First-principles data

Within r2SCAN, tetragonal ScFe2NiC (P4/mmm) is found to have a shear modulus of 69.8 GPa, an elastic modulus (E) of 182 GPa, a Poisson ratio of 0.31, a crystallographic density Dx of 6.41 g/cm3, a hydrostatic bulk modulus of 156 GPa and a universal elastic anisotropy (AU) of 0.73.
orthorhombic La2Cu2O5 (Ima2) was studied in r2SCAN, where its net magnetic moment μ equals 0.00 μB per atom.
tetragonal Sr2PtZn3Sn4 (P-4m2) was studied in r2SCAN, where its formation energy from the elements equals -0.48 eV/atom.
Cu11P3 (Amm2) was studied in r2SCAN, where its L* (CIELAB colour) equals 79, its CIELAB a* equals -1, its CIELAB b* equals 1 and its chroma (C*ab) equals 2.
Within r2SCAN, monoclinic NaAlAs2O7 (P2_1/c) is found to have a zz component of the Na electric-field-gradient tensor in its principal axis system of -1.45 ×10²¹ V/m², a (Vxx − Vyy)/Vzz at the Na site of 0.97, a modulus of the sodium nuclear quadrupole coupling e²Qq/h of 3.63 MHz, a highest Na NQR frequency of 2.08 MHz, a zz component of the Al electric-field-gradient tensor in its principal axis system of 0.64 ×10²¹ V/m² and a (Vxx − Vyy)/Vzz at the Al site of 0.71.
Within r2SCAN+rVV10, monoclinic Cs2KUTe4 (P2/m) is found to have an electron effective mass m* of 3.50 m₀.
Na3RuH7 (P42/mnm) was studied in r2SCAN, where its mean Bader effective charge QB of Na equals 0.85 e, its mean Bader effective charge QB of Ru equals 0.33 e and its mean Bader effective charge QB of H equals -0.41 e.
orthorhombic TaMo7 (Cmmm) was studied in r2SCAN, where its absorption cross section per particle volume (C_abs/V) for a small sphere immersed in water, 400 to 700 nm equals 9.5 μm²/μm³ and its absorption cross section per particle volume (C_abs/V) for a small sphere immersed in water, 700 to 1350 nm equals 4.0 μm²/μm³.
triclinic Mg2Co3O8 (P-1) was studied in r2SCAN+U, where its bulk elastic modulus equals 169 GPa.
Mg14FeZn (P-6m2) was studied in r2SCAN, where its mean Bader basin volume V_Bader of Mg equals 15.6 Å3, its mean Bader basin volume V_Bader of Fe equals 57.6 Å3 and its mean Bader basin volume V_Bader of Zn equals 43.0 Å3.
rhombohedral perovskite LaCuO3 was studied in r2SCAN, where its hole effective mass mh* in the (001) plane equals 0.58 m₀ and its hole mass parallel to the c-axis equals 0.68 m₀.
trigonal Mn2TiS6 (P-3m1) was studied in r2SCAN+rVV10, where its valence-band effective DOS at 300 K equals 7.6e+19 cm⁻³, its energy offset ΔE to the next same-spin valence band equals 0.00 eV and its absolute VBM↑–VBM↓ separation equals 0.05 eV.
Within r2SCAN+rVV10, CrSbS3 (P21/m) is found to have an effective mass of holes in a direction inclined at 15° to [10−1] of 0.82 m₀, an effective mass of holes in a direction inclined at 3° to [101] of 0.90 m₀ and a b-axis hole mass mh,b of 1.0 m₀.
Within r2SCAN, monoclinic BeAt2O6 (P2_1) is found to have a mean Bader effective charge QB of Be of 1.77 e, a mean Bader effective charge QB of At of 2.78 e and a mean Bader effective charge QB of O of -1.22 e.
Within r2SCAN, cubic CaLaAuSn (F-43m) is found to have a volume per atom of 27.8 Å3/atom.
Within r2SCAN+rVV10, monoclinic CsTlHgTe2 (P2/c) is found to have an energy above the hull (EAH) of 40 meV/atom, an atomisation energy per atom of 2.36 eV/atom, a crystallographic density Dx of 6.78 g/cm3 and a spin-orbit-corrected formation energy per atom of -0.573 eV/atom.